Simulation summary

| formula | functional | remark | log10 of the desorption rate constant in s⁻¹ (200 °C) | log10 of the desorption rate constant in s⁻¹ (300 °C) | log10 of the desorption rate constant in s⁻¹ (400 °C) |
|---|---|---|---|---|---|
| CH3OH on the Hf/N-terminated (100) surface of HfN | detailed balance with unit sticking on optB88-vdW//rev-vdW-DF2 | the same calculation in rev-vdW-DF2 missed its lab check on binding energies | 6.5 | 8.1 | 9.2 |